DFT results

## MgCuAl2 in Cmcm, orthorhombic
DFT-PBEsol results
mean density of states in a window of roughly ±0.2 eV centred on EF: 0.273 states/eV per atom

## hexagonal Na3Sb (0001) surface, 18.9 Å film
DFT (LDA) results
remark: doubtful: it includes the strain energy of another functional's geometry
specific surface energy: 0.32 J/m2

## RhIr3O8 in Cmmm, orthorhombic, bismuth-for-iridium substitution (site 2 of 2), 1 in 6
DFT-PBE results
remark: doubtful: it includes the strain energy of another functional's geometry
energy of substitution: 1.06 eV

## Hf5CN4 in R-3m, rhombohedral
DFT-PBEsol results
mean density of states in a window of roughly ±0.4 eV centred on EF: 0.277 states/eV per atom